First-principles data

GGA-PBEsol run on CoCuAl3 (P3m1), +2% biaxial strain in the (11-20) plane, other dimensions held finished: ⟨dNN⟩ = 2.442 angstrom, minimum first-shell coordination distance d_min of Al = 2.390 angstrom, longest Al–X distance (X = first-shell neighbor) = 3.144 angstrom
rev-vdW-DF2 run on TiReS2Se2 (P3m1, trigonal), at the lattice parameters of SnReS2Se2 finished: ⟨dNN⟩ = 2.497 angstrom, mean bond length between the Ti site and its 6 nearest neighbours = 2.540 angstrom
r²SCAN run on La3ScO6 (Cm), on the lattice of La3YO6 finished: ⟨dNN⟩ = 2.270 angstrom, mean bond length between the Sc site and its 7 nearest neighbours = 2.482 angstrom
GGA-PBE run on Ge2SiP3, sheet, +1.5% biaxial strain in its plane finished: ⟨dNN⟩ = 2.343 angstrom, thickness between the outermost atoms = 4.851 angstrom, minimum first-shell coordination distance d_min of Ge = 2.373 angstrom, longest Ge–X distance (X = first-shell neighbor) = 2.470 angstrom
GGA-PBE run on ZrTiN2 (R-3m), +1.6% biaxial strain in the (0001) plane, other dimensions held finished: ⟨dNN⟩ = 2.228 angstrom, minimum first-shell coordination distance d_min of Zr = 2.282 angstrom, longest Zr–X distance (X = first-shell neighbor) = 2.291 angstrom
GGA-PBEsol run on δ-molybdenum mononitride (P63mc, hexagonal), +3% [0001] uniaxial strain, lateral dimensions fixed finished: ⟨dNN⟩ = 2.149 angstrom, minimum first-shell coordination distance d_min of Mo = 2.127 angstrom, longest Mo–X distance (X = first-shell neighbor) = 2.253 angstrom
GGA-PBE run on Ba2BiTaO6 (R-3), +2% biaxial strain in the (0001) plane, other dimensions held finished: ⟨dNN⟩ = 2.227 angstrom, minimum first-shell coordination distance d_min of Ta = 2.030 angstrom, longest Ta–X distance (X = first-shell neighbor) = 2.030 angstrom
r²SCAN+rVV10 run on SnPBr (P3m1), on the lattice of SnAsBr finished: ⟨dNN⟩ = 2.721 angstrom, mean bond length between the P site and its 3 nearest neighbours = 2.558 angstrom